Formula  Case  Theory  Remark  Result
hydrogen loss from adsorbed CH2 (CH2* → CH* + H*) on the Mo/Si-terminated (110) slab of tetragonal MoSi2  -  RPBE//rev-vdW-DF2  -  activation energy (E_a) relative to the adsorbed reactant state 0.20 eV
H2SO4-assisted hydrolysis of the Si–O bond in Si(OSiH3)2(CH3)-OSiH3 (a low-k organosilicate cluster model) in aqueous solution  3 additional explicit water molecules, 1 M preassociated etchant, alternative associative pathway, not the lowest path found  PBE0-D3(BJ)/SMD//B3LYP-D4  this method missed its lab check  Gibbs free energy barrier at 25 °C (largest rise from the reactants or any preceding minimum) 100.7 kJ mol⁻¹
pristine Mo(110)  reaction MoCl5 → MoCl4* + Cl* at a full inhibitor layer of 1-octanethiol (bound by OctSH → C8H17S* + ½ H2; 5.9 per nm²), less one molecule per cell,, A = 1.54 nm², P = 10 Pa  transition-state theory on rev-vdW-DF2//r2SCAN+rVV10  not checked against measurements; each molecule is taken to wait as the bound ion; from a constrained structure, not a true saddle; the adsorbed precursor is ionized, so this holds only at about one per cell; the inhibitors move aside, over an unknown barrier; the reference layer relaxed to a lower form; the top may be a constrained point on the way into the layer; with estimated vibrations  log10 of the surface reaction rate constant relative to the adsorbed state, k in s⁻¹, T = 400 °C 3.6
AlN(0001), with NH2 on three in four of the top Al atoms and NH3 on the rest  reacted HCOOH (split into CHO2 (with no bond to the surface) and H (on N)), coverage 1.00 per nm²  r2SCAN on r2SCAN+rVV10 geometries  the slab has an unscreened polarization field; other products may be lower  E_vac(with adsorbate) − E_vac(without adsorbate) 1.05 eV
hydrogenated amorphous SiCN with 39 atomic percent hydrogen (simulated as Si36N22C28H54)  reaction Si-H + H2O → Si-OH + H2 of one molecule with one Si-H bond, minimum from a search over such bonds  r2SCAN on r2SCAN+rVV10 geometries  barely checked against measurements; the glass is a bond-switching model; probably about 0.2 eV too low, to judge by coupled cluster on molecules  E_TS (vs. free gas + empty glass) 1.30 eV
anatase TiO2 co-doped with 1 Sc on Ti and 1 F on O sites per 8 formula units  lowest arrangement found, stress-free, space group Cmm2  r2SCAN+rVV10  not checked against measurements  min(a, b, c) 3.793 Å; second-largest lattice parameter 3.808 Å; length of the longest cell axis 9.690 Å; V_cell/Z 34.99 Å^3; maximum atomic displacement from ideal positions 0.34 Å
H abstraction from adsorbed cyclo[CH2CH2CH2CHCH] giving adsorbed cyclo[CH2CH2CHCHCH] and adsorbed H on Ru/Si-terminated CsCl-type RuSi(110)  -  harmonic transition-state theory on r2SCAN+rVV10//rev-vdW-DF2  the same calculation in rev-vdW-DF2 missed its lab check on barriers  log10 of the forward rate constant in s⁻¹ at 200 °C 3.3; log10 of the forward rate constant in s⁻¹ at 300 °C 5.0; log10 of the forward rate constant in s⁻¹ at 400 °C 6.2; log10 of the site-normalized backward rate constant in s⁻¹ at unit coverages, 300 °C 7.8; log10 of the reactive sticking coefficient at 300 °C -2.9
amorphous InGaO_x (In/Ga = 1/1)  Ga atom (bonded to 4 O; 3.34 Å from the defect) at interstitial H (charge +1; as a hydroxyl; nearest metals In at 2.6 Å, In at 2.7 Å, Ga at 2.8 Å, In at 2.8 Å and Ga at 2.9 Å)  r2SCAN meta-GGA  not checked against measurements; a learned potential made the glass; without the cell's charged background, about 0.2 eV higher per unit of positive charge; with the core hole its sign may differ  Ga 1s binding energy shift in the initial-state approximation, relative to the Ga mean in the pristine film -0.07 eV; defect-induced initial-state shift in the Ga 1s binding energy of the same atom 0.08 eV
α-cristobalite SiO2(101) with 4.9 single silanols per nm²  C atom (bonded to 2 H, C and Ga; one of 3 alike) of intact adsorbed GaEt3, coverage 0.61 per nm²  r2SCAN+rVV10  -  C-H bond distance 1.10 Å; bonded C–C distance 1.53 Å; C-Ga bond distance 1.99 Å; z coordinate relative to the highest non-hydrogen atom of the slab without adsorbate 2.8 Å
amorphous InGaZnO4 of low density (5.24 g/cm³)  O atom (bonded to 1 In and 3 Zn; to 1 In and 2 Zn without the defect; 3.68 Å from the defect) at interstitial H (charge +1; as a hydroxyl; nearest metals Zn at 2.6 Å, Zn at 2.6 Å, In at 2.8 Å, In at 2.9 Å and Ga at 3.2 Å)  r2SCAN meta-GGA  not checked against measurements; a learned potential made the glass; without the cell's charged background, about 0.2 eV higher per unit of positive charge; with the core hole its sign may differ  O 1s binding energy shift in the initial-state approximation, relative to the O mean in the pristine film 0.20 eV; defect-induced initial-state shift in the O 1s binding energy of the same atom 1.28 eV
bare m-HfO2(-111) surface  surface Hf atom (bonded to 6 O and H, and to C of the adsorbate; 0.8 Å below the adsorbate-free surface's top heavy atom) beside intact adsorbed GaEt3, surface coverage 0.76 nm⁻²  HSE06 ΔSCF on r2SCAN+rVV10 geometries  its lab check passed, but had no case like this; less sure for a transition metal in a compound  ΔE_B(Hf 4f7/2) relative to the substrate line 0.09 eV
bare Rh(111) surface  Cl atom (bonded to Al) of intact adsorbed AlMeCl2, surface coverage 1.01 nm⁻²  PBEsol ΔSCF on r2SCAN+rVV10 geometries  its lab check passed, but had no case like this  Cl 2p3/2 core-electron binding energy (CEBE) from E_F on a scale anchored to one measured line 198.29 eV